First-principles data

At the HSE06 on r2SCAN geometries level, an O atom (neighbours Ga at 1.82 Å (which has 4 O), Zn at 1.95 Å (4 O), Zn at 1.99 Å (4 O); 2.77 Å from the defect) at an O vacancy (charge +2; the missing O was bonded to 1 In, 2 Ga and 1 Zn; nearest metals Zn at 2.3 Å, In at 2.6 Å, Ga at 2.8 Å, Ga at 2.9 Å and Ga at 3.1 Å) in amorphous InGaZnO_x (In/Ga/Zn molar ratio 1/3/6) (remark: such values missed their lab check; a learned potential made the glass; the sign means little, as η is near 1) shows a C_Q(¹⁷O) of -3.53 MHz and an electric field gradient asymmetry parameter of 0.95. According to ωB97X-D3(BJ), gaseous TiBr4⁻ (doublet, anion of: titanium tetrabromide) has a net atomic charge of titanium in the Hirshfeld scheme of 0.19 e, a Hirshfeld partial charge on each bromine atom of -0.30 e, a Ti Hirshfeld spin population of 0.90 and a Hirshfeld spin population on each Br atom of 0.02. According to r2SCAN ΔSCF on r2SCAN+rVV10 geometries, a surface Co atom (bonded to 7 Si, and to C of the adsorbate; 0.4 Å below the adsorbate-free surface's top heavy atom) beside reacted EtCOOH (split into C3H5O (on Co and Si) and OH (on Si)) on bare CoSi2(111), ending in a Si-Co-Si trilayer (coverage 0.91 per nm²) (remark: its lab check passed, but had no case like this; other products may be lower) has a XPS chemical shift of Co 2p3/2 from the substrate component of 0.40 eV, an initial-state part of BE(Co 2p3/2) − BE(substrate Co 2p3/2) of 0.44 eV and a final-state (screening) contribution to the Co 2p3/2 binding energy shift from the substrate line of -0.04 eV. According to DFT (PBEsol), LaAlO3 in its perovskite form ((001) film at +2% biaxial strain, space group Imma, pseudocubic axes a ≤ b, single domain at 0 K and fixed strain) (remark: not checked against measurements) has a static relative permittivity ε_r (lowest principal value) of 24.7, a middle eigenvalue of the static dielectric tensor of 28.0 and a largest eigenvalue of the static dielectric tensor of 37.6.